Simulation summary

At the r2SCAN+rVV10 level, the reaction Hf(NMe2)4 → Hf(NMe2)3* + NMe2* (Hf(NMe2)4 = tetrakis(dimethylamido)hafnium) at a full inhibitor layer of benzoic acid (bound by PhCOOH → C7H5O2* + ½ H2; 2.0 per nm²) on bare tungsten(110) (1.48 nm² periodic slab model) (remark: the inhibitors move aside, over an unknown barrier) shows an atoms-in-molecules (AIM) charge of the reacting W atom at the transition state of 0.26 e, an atoms-in-molecules (AIM) charge of the reacting Hf atom at the transition state of 2.46 e and an atoms-in-molecules (AIM) charge of the reacting N atom at the transition state of -1.15 e.